compound, space group, system, theory, remark, result
oxygen vacancy near the a-SiO2/β-Ga2O3(-201) interface, -, "2-coordinated site (all Si) in amorphous SiO2, 1.3 Å away from interface 2", r²SCAN, one site in one model; the same calculation in HSE06 missed its lab check, (+2/0) charge transition level above the VBM of β-Ga2O3 2.42 eV
"zinc-blende SiC (3C, F-43m) with 6.25% Be substitution on the Si sublattice (3.0×10²¹ dopants/cm³)", -, "neutral dopants in a periodic supercell, lattice constants fixed at the undoped r2SCAN values, -43m site symmetry, without SOC", TASK on r2SCAN geometries, "the same calculation in HSE06 missed its lab check; another form is close in energy, and other methods may prefer it", "theoretical shift in band-gap energy when the undoped host is given as many holes, balanced by a uniform negative background charge 0.163 eV; conductivity effective mass of the undoped host with an equal hole concentration in jellium 0.739 mₑ; unscreened plasmon energy of the undoped host at matched hole density in a homogeneous neutralizing background 3.36 eV"
"F-substituted 2H-WSe2 (P63/mmc, 1% of Se replaced, N_F = 3.2×10²⁰ cm⁻³)", -, "bulk layered crystal, periodic neutral dopants, undoped r2SCAN+rVV10 lattice, site symmetry m, no SOC", TASK on r2SCAN+rVV10 geometries, "not checked against measurements; another form is close in energy, and other methods may prefer it; other states lie between the host-like edges", theoretical ΔEg on doping (host-like band edges) 0.003 eV
HfZrO4, Pc, "Sr on Hf's site next to W on Hf's site, polar orthorhombic phase, Hf and Zr in alternate (001) planes, charge +1, spin 1/2, about C1 symmetry, nucleus: Zr with 7 O at 2.03 to 2.29 Å, 4.02 Å from the atom with the most spin", PBEsol on HSE06 geometries, this charge is never the stable one; the isotropic part lacks core polarization, axial hyperfine parameter b of ⁹¹Zr (defined by A∥ = a + 2b) -5.78 MHz
amorphous In-Zn mixed oxide with a molar In-to-Zn ratio of 1:1, -, "O atom (bonded to 3 In and 1 Zn; 2.99 Å from the defect) at an O vacancy holding two H (charge 0; as two H on metals; the missing O was bonded to 3 In and 1 Zn; nearest metals Zn at 1.9 Å, In at 2.1 Å, In at 2.2 Å, In at 2.8 Å and In at 3.0 Å)", r²SCAN, such values missed their lab check; a learned potential made the glass, ¹⁷O quadrupole coupling constant (C_Q) -1.55 MHz; quadrupole asymmetry parameter η 0.62
diamond-cubic germanium, -, "pair made of substitutional P and substitutional As, total magnetic moment 0 μB for q = +2 and 1 μB for q = +1", HISS, the pair isn't bound at some charges; from an extrapolated curve; such values missed their lab check, "ΔE_rel at q = +1, initial geometry q = +2 0.31 eV; Huang–Rhys factor S for relaxation in charge state +1 from the geometry of charge state +2 20"
amorphous In-Ga-Zn oxide (In:Ga:Zn = 1:2:1), -, "O atom (bonded to 2 In and 1 Ga; 2.96 Å from the defect) at interstitial H (charge -1; as H on metal; nearest metals In at 1.7 Å, Ga at 1.8 Å, Ga at 2.5 Å, Zn at 3.1 Å and Ga at 3.4 Å)", r²SCAN, such values missed their lab check; a learned potential made the glass; usually not the lowest form at this charge; includes a lasting rearrangement of the glass, ¹⁷O quadrupole coupling constant (C_Q) 4.79 MHz; quadrupole asymmetry parameter η 0.38
HfC, Fm-3m, "interstitial B, most stable site, B next to 3 C and 1 Hf, B taken from B2H6 with release of H2", r²SCAN, not checked against measurements, E_sol (no ZPE) 3.09 eV; zero-point-corrected energy of solution ΔE_sol 2.77 eV
reaction Me-amd* → CH3NC(CH3)NCH2* + H* on Ni/Si-terminated NiSi(010) (axes b < a < c), -, "Me-amd: N,N'-dimethylacetamidinate", rev-vdW-DF2, not checked against measurements, "surface reaction energy ΔE, each adsorbate in its own cell -0.35 eV"
"antipolar Pbca ZrO2:Al (Al on 12.5% of cation sites, compensating O vacancies on 3.12% of O sites), adjacent cation planes normal to b of the polar phase filled with dopant in turn", -, "relaxed lattice, Zr28Al4O62 simulation cell", HSE06 on r2SCAN+rVV10 geometries, not checked against measurements; the polar phase is strongly distorted, "ΔE_HOMO relative to the polar Pca2_1 phase, aligned at the anions 0.09 eV; conduction band minimum relative to that of the polar Pca21 phase (aligned at the anions) -0.03 eV"
Nb4N3, I4/mmm, "Ag on N's site, the lowest of the inequivalent sites", optB86b-vdW on r2SCAN geometries, not checked against measurements, "heat of solution of silver (references: bulk Ag, N2) 8.52 eV"
rutile germanium dioxide, "P4_2/mnm, tetragonal", "Zn substitutional on Ge, charge +1, spin 3/2, about C2h symmetry, nucleus: O with 2 Ge at 1.84 to 1.89 Å and 1 Zn at 1.95 Å, 2.53 Å from the atom with the most spin, mean of 2 alike", HSE, -, ¹⁷O isotropic hyperfine coupling constant -11.0 MHz; ¹⁷O dipolar hyperfine coupling T (A∥ = a_iso + 2T) -11.0 MHz; electric quadrupole interaction constant eQV_zz/h of O-17 9.28 MHz; η 0.10; Voronoi spin population of the atom 0.199 electrons; spin-up minus spin-down s occupation in the atom's PAW sphere 0.006 electrons
the product complex of the gas-phase reaction Hf(MeCp)2(CH3)2 + Si(OH)(CH3)(OSiH3)2 → Hf(OSi(CH3)(OSiH3)2)(MeCp)(CH3)2 + MeCpH, -, singlet; second reactant: a molecular model of a silanol beside a methyl; surface modeled: a low-k organosilicate; MeCpH: 1-methylcyclopentadiene, PBE0-D3(BJ)//ωB97X-D3(BJ), not checked against measurements, 298 K enthalpy referenced to the isolated reactants -45.6 kJ/mol
(110) surface of MgF2, -, "ligand transfer F* + SiCl(CH3)3 → Cl* + SiF(CH3)3, which hands Cl to a top Mg atom (originally bonded to 5 F), 1.58 nm² surface cell", ωB97M-V//r2SCAN+rVV10, not checked against measurements, ΔE of the deepest bound state found vs. the separated reactants -1.44 eV
amorphous In-Ga mixed oxide with a molar In-to-Ga ratio of 1:2, -, "O atom (bonded to 2 In and 1 Ga; 2.88 Å from the defect) at an O vacancy holding one H (charge +1; as H on metal; the missing O was bonded to 1 In and 2 Ga; nearest metals Ga at 1.9 Å, In at 2.2 Å, Ga at 2.3 Å, Ga at 3.1 Å and Ga at 3.7 Å)", r²SCAN, "not checked against measurements; a learned potential made the glass; without the cell's charged background, about 0.2 eV higher per unit of positive charge; with the core hole its sign may differ", initial-state O 1s core-level shift (CLS) from the mean O binding energy in the defect-free film 0.54 eV; initial-state ΔBE(O 1s) vs. the same atom without the defect 0.23 eV
"RuCp2 adsorbed on AlN(10-10), with one OH on each top Al and one H on each top N", -, "non-dissociative adsorption, θ = 1.08 nm⁻²", RPBE-D3//r2SCAN+rVV10, "not checked against measurements; the surface is metastable, as it has a lower form", "electronic adsorption energy ΔE_ads, exothermic negative -0.54 eV"
reaction Zr(CH3O)(MeCp)2(CH3)* + H* → Zr(MeCp)2(CH3)* + CH3OH* on Al-terminated D023-ZrAl3(110), -, -, rev-vdW-DF2, "the saddle is only one stage's, and another may be higher; the barrier may be too low, as DFT didn't follow the whole path; DFT didn't follow the whole path", "Zr-O separation at the saddle point for the dissociating bond 3.27 Å; transition-state O–H distance for the bond being formed 0.99 Å; ν‡ (magnitude of the imaginary frequency, fixed slab) 53 cm⁻¹; transition-state net Bader charge of the adsorbate -0.25 e; ZPE(TS) − ZPE(reactant state) 0.09 eV"
gaseous In(acac), -, name: (acetylacetonato)indium, binary-encounter-Bethe (BEB) theory on G0W0 levels//ωB97X-D3(BJ), not checked against measurements, total ionization cross section at an incident electron energy of 10 eV 0.516 Å²; total ionization cross section at an incident electron energy of 12 eV 1.46 Å²; total ionization cross section at an incident electron energy of 15 eV 3.34 Å²; total ionization cross section at an incident electron energy of 20 eV 7.47 Å²; total ionization cross section at an incident electron energy of 30 eV 13.6 Å²; total ionization cross section at an incident electron energy of 50 eV 19.0 Å²
adsorbate-free Mo(110), -, "N atom (bonded to 2 C and Hf) of intact adsorbed Hf(NEtMe)4, surface coverage 0.65 nm⁻²", RPBE ΔSCF on r2SCAN+rVV10 geometries, "its lab check passed, but had no case like this; the hole is probably overscreened in this small cell; a charge-transfer final state, so the main line may lie higher", "N 1s binding energy (referenced to the Fermi level, calibrated to one measured line) 398.15 eV"
carbon, "Fd-3m, cubic", "substitutional Mn, total magnetic moment 1 μB for q = 0 and 0 μB for q = -1", DD-r2SCAN, such values missed their lab check, classical (Franck-Condon) emission energy for radiative electron capture at charge 0 2.33 eV; vertical photoionization energy for electron emission from charge state -1 2.40 eV; vertical photoluminescence energy for hole capture at charge -1 3.19 eV; optical ionization energy (vertical) for hole detrapping from charge 0 3.26 eV
perovskite SrTiO3 with 4 Ba for Sr in 8 formula units, -, "one quasi-random cell, (111) film at -2% biaxial strain, space group Cc", r2SCAN+rVV10, not checked against measurements; for one orientation of the dopants, ECN of Ba 11.9; maximum barium offset with respect to its site in the ideal structure 0.05 Å; mean Ti–X distance (X = bonded atom) 1.947 Å; shortest Ti–ligand distance 1.882 Å; ECN of Ti 5.8; maximum titanium offset with respect to its site in the ideal structure 0.10 Å
amorphous Ga-Zn mixed oxide with a molar Ga-to-Zn ratio of 5:1, -, "Ga atom (bonded to 5 O; to 6 O without the defect; 3.77 Å from the defect) at interstitial H (charge +1; as a hydroxyl; nearest metals Ga at 2.3 Å, Ga at 2.3 Å, Ga at 2.5 Å, Ga at 3.3 Å and Ga at 3.3 Å)", HSE06 on r2SCAN geometries, such values missed their lab check; a learned potential made the glass, C_Q(⁷¹Ga) -15.1 MHz
amorphous oxide with a metal composition of In:Ga:Zn = 2:1:2, -, "Zn atom (bonded to 4 O; to 5 O without the defect; 2.03 Å from the defect) at an O vacancy (charge +2; the missing O was bonded to 2 In, 1 Ga and 1 Zn; nearest metals Zn at 2.0 Å, Ga at 2.5 Å, In at 2.6 Å, In at 2.7 Å and Ga at 2.8 Å)", HSE06 on r2SCAN geometries, "such values missed their lab check; a learned potential made the glass; the sign means little, as η is near 1", ⁶⁷Zn quadrupole coupling C_Q (eQV_zz/h) 22.0 MHz
Co atom inserted into amorphous As2Se3, -, "cell average, taking the minimum-energy configuration from each cell", r²SCAN, not checked against measurements; a learned potential made the glass; the guest binds to a flaw of the glass in some cells; charge or spin leaves the guest in some cells; inside a band, trap level Et − Ev (2+/3+) -0.21 eV
bare rutile SnO2(110), -, "ordered monolayer of the alcohol C10H5F17O (R-OH → RO* + H*, R = 1H,1H,2H,2H-perfluorodecyl, H* on a surface anion)", r2SCAN+rVV10 on rev-vdW-DF2 geometries, "not checked against measurements; sensitive to the slab's thickness; a small difference, which magnifies errors", "reaction energy ΔEr per molecule inserted into the monolayer (from 1.86 to 2.33 molecules/nm², negative if downhill) -2.0 eV; reaction energy ΔEr per molecule inserted into the monolayer (from 2.33 to 3.11 molecules/nm², negative if downhill) -2.5 eV"
amorphous oxide with a metal composition of In:Ga:Zn = 1:4:1, -, "O atom (bonded to 1 In and 2 Ga; 3.20 Å from the defect) at interstitial H (charge -1; as a hydroxyl; nearest metals Ga at 2.4 Å, Ga at 2.7 Å, In at 2.8 Å, In at 3.0 Å and Ga at 3.1 Å)", r²SCAN, "such values missed their lab check; a learned potential made the glass; metals trap two of the electrons, and in HSE06 such forms are almost never as stable as charge +1", ¹⁷O quadrupole coupling constant (C_Q) 4.97 MHz; quadrupole asymmetry parameter η 0.08
W, Im-3m, "randomly placed Cr atoms on W sites, 25.0 per 100 lattice sites", r2SCAN on PBEsol geometries, -, approximate relative contribution of tungsten to the PDOS at EF 60 %; approximate relative contribution of chromium to the PDOS at EF 40 %
4H-silicon carbide, -, "pair made of a Ti substitutional on Si and a Sc substitutional on Si, 4H polytype, charge 0, spin 1/2, on the quasi-cubic site of Si and the quasi-cubic site of Si, about C1 symmetry, nucleus: Sc with 4 C at 2.08 to 2.17 Å, part of the defect, 2.17 Å from the atom with the most spin", PBEsol on HSE06 geometries, -, Voronoi spin population of the atom 0.084 electrons
bare Ta(110), -, "surface Ta atom (bonded to H and 10 Ta; level with the adsorbate-free surface's top heavy atom; one of 2 alike) beside reacted HBr (split into Br (on Ta) and H (on Ta)), coverage 0.81 per nm²", PBEsol ΔSCF on r2SCAN+rVV10 geometries, other products may be lower, "Ta 4f7/2 binding energy (referenced to the Fermi level, calibrated to one measured line) 21.90 eV; Ta 4f7/2 CLS relative to the substrate component 0.34 eV"
adlayer of Me-amd on Al/Cu-terminated θ-CuAl2(101), -, "1.88 nm² cell, Me-amd: N,N'-dimethylacetamidinate", rev-vdW-DF2, "the surface itself rearranges; may be far too high, as forms that rebuild the surface were set aside", φ (coverage 4.8 nm⁻²) 2.27 eV; average QTAIM (Bader) charge per adsorbate at 4.8 nm⁻² -0.90 e
"Zn-Ti co-doped h-BN-like AlN (16.7% Zn, 16.7% Ti of cation sites), constrained to be planar", -, "εxx = εyy = +2% referred to the wurtzite phase's (0001) plane, one SQS realization, Al32Zn8Ti8N48", LDA, not checked against measurements, cell length a 3.205 Å; c-axis lattice parameter 4.355 Å
alpha-alumina, "R-3c, rhombohedral", "pair made of H at an interstitial site and a Ca substitutional on Al, charge +2, spin 1, about C1 symmetry, nucleus: O with 3 Al at 1.87 to 1.97 Å, 1 O at 2.14 Å and 1 Ca at 2.16 Å, 5.79 Å from the atom with the most spin", HSE, -, ¹⁷O isotropic hyperfine coupling constant -33.1 MHz; ¹⁷O dipolar hyperfine coupling T (A∥ = a_iso + 2T) -37.7 MHz; electric quadrupole interaction constant eQV_zz/h of O-17 -7.20 MHz; η 0.26; Voronoi spin population of the atom 0.454 electrons; spin-up minus spin-down s occupation in the atom's PAW sphere 0.011 electrons